According to r2SCAN with half a core hole, an O atom (neighbours Zn at 1.86 Å (which has 3 O), Zn at 1.95 Å (4 O), Zn at 1.96 Å (4 O), Zn at 2.08 Å (4 O)) in amorphous oxide of Ga and Zn in the atomic ratio 1:2 (defect-free, quenched sample 6, 1 eV broadening, energy scale calibrated to ZnO's measured peak) (remark: such values missed their lab check; a learned potential made the glass) has a photon energy at which the O K-edge absorption cross section first reaches 0.25 Mb of 532.10 eV, an O K-edge XAS intensity-weighted average energy (IWAE, 528–548 eV) of 539.03 eV, an E$_{peak}$ (O K-edge XAS, peak 1 of 3) of 537.2 eV, a position of the 2nd of 3 oxygen K-edge absorption peaks of 539.1 eV and an O K-edge absorption peak energy (3rd of 3 peaks) of 544.5 eV. At the PBE0-D3(BJ)/SMD//B3LYP-D4 level, the F⁻-mediated oxidation of the Si-Si linkage of cluster Si(SiH$_{3}$)$_{2}$F-SiH$_{3}$ (silicon model) by H$_{2}$O$_{2}$ in H2O (3 further explicit waters, etchant at 1 mol/L, its parts already together, multistep oxidation) (remark: this method missed its lab check; the change with temperature is unreliable) shows a log10 of the pseudo-first-order Eyring rate constant per bond in s⁻¹ at 80 °C and 1 mol/L preassociated etchant of 6.2. At the DD-PBE0 on HSE06 geometries level, the Se$_{\mathrm{As}}$–V$_{\mathrm{Ga}}$ center in ZB gallium arsenide (charge -1, spin 1/2, about Cs symmetry, nucleus: Ga with 4 As at 2.43 to 2.47 Å, 2.43 Å from the atom with the most spin, mean of 2 alike) (remark: probably depends on the cell's size; the isotropic part lacks core polarization) shows an isotropic hyperfine parameter a(⁶⁹Ga) of -22.5 MHz and a ⁶⁹Ga anisotropic hyperfine parameter b (A∥ = a + 2b) of 1.87 MHz. At the binary-encounter-Bethe (BEB) theory on G0W0 levels//ωB97X-D3(BJ) level, gaseous Fe(dmbd) (name: (2,3-dimethylbutadiene)iron) (remark: not checked against measurements) shows an electron collisional ionisation rate coefficient in a Maxwellian plasma with kT_e = 2 eV of 1.4e-15 m³/s, an electron collisional ionisation rate coefficient in a Maxwellian plasma with kT_e = 3 eV of 7.4e-15 m³/s, an electron collisional ionisation rate coefficient in a Maxwellian plasma with kT_e = 5 eV of 3.6e-14 m³/s and an electron collisional ionisation rate coefficient in a Maxwellian plasma with kT_e = 10 eV of 1.6e-13 m³/s. According to B3LYP-D4/C-PCM, the second intermediate in the aqueous cleavage of the Si-P bond of SiF3-PH2 (a cluster model of phosphorus-doped silicon) by HF (3 further explicit waters, etchant at 1 mol/L, associative path; at this point: adduct) has a distance between the central Si and the leaving P of 2.442 angstrom. According to harmonic transition-state theory on rev-vdW-DF2, the reaction Ru(dmbd)(CO)3* → Ru(CH3C(CH2)C(CH2)CH2)(CO)3* + H* on Ru(10-15) precovered with 5.9 CO per nm² (1.69 nm² cell, dmbd: 2,3-dimethylbutadiene) (remark: this method missed its lab check on clean surfaces' barriers; any barrier to entering the layer is left out; may be too fast, as any rise to the separated fragments isn't counted) has a log10 of the reactive uptake coefficient at 300 °C, excluding site blocking by the layer of 0.0. According to DFT (r2SCAN), an O atom (bonded to 1 In and 2 Ga; 2.84 Å from the defect) at an O vacancy (charge +2; the missing O was bonded to 3 Ga; nearest metals Ga at 1.9 Å, Ga at 2.2 Å, Ga at 2.6 Å, In at 2.8 Å and Ga at 3.1 Å) in amorphous oxide of In and Ga in the atomic ratio 1:2 (remark: such values missed their lab check; a learned potential made the glass; includes a lasting rearrangement of the glass; the sign means little, as η is near 1) has a NQCC C_Q for ¹⁷O of 5.13 MHz and an electric-field-gradient (EFG) asymmetry η of 0.94. At the DD-PBE0 on HSE06 geometries level, F on O's site next to Ti on Hf's site in HfZrO4 (Pc) (polar orthorhombic phase, Hf and Zr in alternate (001) planes, charge +2, spin 1/2, on the O site with 1 Hf and 2 Zr at a mean 2.11 Å, about C1 symmetry, nucleus: Zr with 7 O at 2.02 to 2.36 Å, 2.36 Å from the atom with the most spin) (remark: not checked against measurements) shows a quadrupolar coupling constant of ⁹¹Zr of -45.5 MHz. At the DFT (r2SCAN) level, Li migration by the interstitial mechanism in Zr (P63/mmc) shows a Li magnetic moment at the saddle point of 0 μB, a saddle-point relaxation volume of 14.3 Å^3 and a nearest lithium-zirconium distance at the transition state of 2.44 angstrom. At the HISS level, substitutional Mg on an Al site near the amorphous Al$_{2}$O$_{3}$/amorphous InGaZnO$_{4}$ interface (0.5 Å into the amorphous Al2O3 from interface 2, at a site bonded to 4 O) (remark: one site in one model; a metastable level in HSE06; involves a charge at which the stack's own anions bond to each other; not converged with the cell's size; the same calculation in HSE06 missed its lab check) shows an ε(+1/0) − E$_{VBM}$, a-InGaZnO$_{4}$ of 1.81 eV. At the RPBE on r2SCAN geometries level, Sb impurity in pentatitanium trisilicide (P6$_{3}$/mcm, No. 193) (rich limits set by the pure elements or spontaneous vacancies, ignoring other compounds) (remark: the same calculation in r2SCAN missed its lab check; this route is in doubt) shows an activation energy for Ti-vacancy-mediated diffusion at equilibrium under Ti-rich conditions, referenced to the most stable site of 8.11 eV and an activation energy for Ti-vacancy-mediated diffusion at equilibrium under Si-rich conditions, referenced to the most stable site of 4.09 eV. According to harmonic transition-state theory on RPBE//rev-vdW-DF2, the reaction Ru(dmbd)(CO)* → Ru(dmbd)* + CO* on Al/Ru-terminated RuAl(110) (dmbd: 2,3-dimethylbutadiene) has a 200 °C forward rate constant, log10(k/s⁻¹) of 11.5, a 300 °C forward rate constant, log10(k/s⁻¹) of 11.9, a 400 °C forward rate constant, log10(k/s⁻¹) of 12.2 and a log₁₀(k_−1/s⁻¹), reverse step, per site with θ = 1 for each reacting adsorbate, T = 300 °C of 6.8. According to hybrid DFT (HSE06), the P$_{\mathrm{Si}}$–P$_{\mathrm{Si}}$ center in disilicon dinitride oxide (Cmc2$_{1}$, No. 36) (charge -1, spin 1/2, about C1 symmetry, nucleus: N with 2 Si at 1.71 to 1.74 Å and 1 P at 1.73 Å, 1.73 Å from the atom with the most spin) (remark: this charge is never the stable one) has a ¹⁴N principal hyperfine coupling constant (smallest in magnitude) of -0.82 MHz, an intermediate-magnitude principal value of the ¹⁴N hyperfine tensor of -1.81 MHz, a largest-magnitude principal component of the nitrogen-14 hyperfine interaction of 8.21 MHz and a core-polarization contribution to the ¹⁴N isotropic hyperfine coupling constant of -2.70 MHz. According to r2SCAN on HSE06 geometries, the Ge$_{\mathrm{Ga}}$–Zn$_{\mathrm{Ga}}$ center in monoclinic gallium(III) oxide (charge +1, spin 1/2, on the Ga site with 4 O at a mean 1.84 Å and the Ga site with 4 O at a mean 1.84 Å, about C1 symmetry, nucleus: Ge with 4 O at 1.74 to 1.78 Å, part of the defect, 4.73 Å from the atom with the most spin) (remark: the isotropic part lacks core polarization) has an isotropic hyperfine coupling A$_{iso}$ of the ⁷³Ge nucleus of 0.17 MHz and a uniaxial part (A∥ − A$_{iso}$)/2 of the Ge-73 hyperfine tensor of -0.02 MHz. At the r2SCAN+rVV10 level, an O atom (in C9H22O4V; bonded to C and V; one of 3 alike) of the adsorbed product of the step O-H* + VO(OiPr)3 → O-V(OH)(OiPr)3* on α-cristobalite SiO2(101) with 4.9 single silanols per nm² (coverage 0.61 per nm²) (remark: the product may have lower forms) shows an O-C bond distance of 1.44 angstrom, an O-V bond distance of 1.74 angstrom and a height along the surface normal, measured from the adsorbate-free slab's topmost heavy atom of 2.1 angstrom. At the LAK on r2SCAN geometries level, an O atom (bonded to 2 In and 2 Zn; 3.58 Å from the defect) at an O vacancy with one H 2.1 Å away (charge -1; as H on metal; the missing O was bonded to 1 In and 3 Zn; the metals nearest to the vacant site are Zn at 1.6 Å, Zn at 1.9 Å, In at 2.0 Å, Zn at 2.7 Å and Zn at 3.3 Å) in amorphous phase of In-Ga-Zn-O with 3:1:1 cation stoichiometry (remark: such values missed their lab check; a learned potential made the glass; it may ionize in a larger cell; metals trap two of the electrons, and in HSE06 such forms are almost never as stable as charge +1; the sign means little, as η is near 1) shows a NQCC C_Q for ¹⁷O of -1.33 MHz.